Calculated properties

compound  symmetry  system  experiment  method  remark  result
AuCuGa2O4  P-6m2  (11-20) surface, 4.5 Å film  -  HSE  -  electron affinity 3.70 eV
ZrSi2  Cmcm  (100) surface, 5.5 Å film  ZrSi2 (Cmcm): work function = 3.95 eV  HSE  -  work function 4.45 eV
Ta4InSe4S4  F-43m  -  -  r²SCAN  -  density of states within about 0.4 eV of the Fermi level 0.558 states/eV per atom
triclinic NbSe₂IBr  P-1, #2  tellurium on the iodine site (Te_I), 1 out of 6  -  r2SCAN+D3(BJ)  -  net spin moment of the cell 1 μB; largest spin moment on one atom 0.402 μB
monoclinic Hf₈C₂N₃  C2/m, #12  neutral hafnium-site vacancy (V_Hf) (next to 2 C and 2 N), 26-site supercell, all Δμ = 0 relative to the elemental phases  -  r2SCAN+SOC  doubtful: it includes the strain energy of another functional's geometry  defect formation energy 4.77 eV
monoclinic Ga₃Al₂Sb₅  C2, #5  (100) face, t_film = 9.7 Å  -  HSE  -  electron affinity 4.10 eV
monoclinic Ca₄IrPt  C2/c, #15  (001) face, t_film = 5.2 Å  -  r²SCAN  -  density of states within about 0.2 eV of the Fermi level 0.497 states/eV per atom
orthorhombic AgHgSI  P2₁2₁2₁, #19  (010) face, t_film = 3.8 Å  -  TASK  -  theoretical smallest direct gap 2.924 eV